compound	symmetry	system	method	result
Fr4ClBr3	Pm-3m	-	DFT (r2SCAN)	cell length a 7.404 Å
InGa3Al2N6	P31m	-	DFT (r2SCAN)	cell length a 5.570 Å; unit-cell edge length c 5.192 Å
triclinic In3GaPAs3	No. 1	-	DFT (r2SCAN)	cell length a 4.201 Å; b lattice parameter 7.283 Å; unit-cell edge length c 7.285 Å
orthorhombic ruthenium diboride	-	In-for-Ru substitution (In_Ru), on 1 of 8 sublattice sites	DFT (r2SCAN)	cell length a 2.873 Å; b lattice parameter 4.707 Å; unit-cell edge length c 4.111 Å; ⟨d_NN⟩ (dopant site, 8-fold coordination) 2.359 Å; change in average atomic volume 3.202 %
monoclinic IrPt2B2	No. 12	-	DFT (r2SCAN)	cell length a 12.51 Å; b lattice parameter 3.569 Å; unit-cell edge length c 5.611 Å; D_calc 16.42 g/cm^3; mean NN distance 2.085 Å; ∠(a, c) of the conventional cell 102.7 degrees
ZrNi6Sb	P4/mmm	-	DFT (r2SCAN)	cell length a 3.719 Å; unit-cell edge length c 7.350 Å; D_calc 9.234 g/cm^3; mean NN distance 2.609 Å; average distance from Zr to its 12 nearest neighbors 2.626 Å
tetragonal BaCaMg	No. 107	Cu-for-Mg substitution (Cu_Mg), on 1 of 9 sublattice sites	DFT (r2SCAN)	cell length a 4.137 Å; unit-cell edge length c 14.48 Å; ⟨d_NN⟩ (dopant site, 12-fold coordination) 3.693 Å; change in average atomic volume -2.161 %
hexagonal CsScS2	No. 194	In-for-Sc substitution (In_Sc), on 1 of 8 sublattice sites	hybrid DFT (HSE06)	cell length a 3.890 Å; unit-cell edge length c 15.84 Å; ⟨d_NN⟩ (dopant site, 6-fold coordination) 2.666 Å; change in average atomic volume 0.640 %